First-principles data

r2SCAN predicts that AlNbO5Sr (space group C2/c, no. 15) has an average volume per atom of 13.3 Å³ per atom. PBEsol gives NbO7Sr2Ta (space group Amm2, no. 38) an average volume per atom of 13.9 Å³ per atom.